First-principles data

r²SCAN with HSE06 band edges predicts that the interface between La and Cd2SeTe(110) (remark: this method failed a lab check: a barrier's change between two contacts on one III–V crystal; this method failed a lab check: a barrier's change between two nitrides or other such compounds on Si or Ge) has an electron barrier of -0.255 eV and a hole barrier of 1.35 eV.

r²SCAN+rVV10 gives Cr2O3(01-12) [R-3c] on top of ZnO(10-10) [P6_3mc] a work of separation of 1.30 J/m², a shortest distance across of 1.96 Å and an interface dipole of -0.418 eV.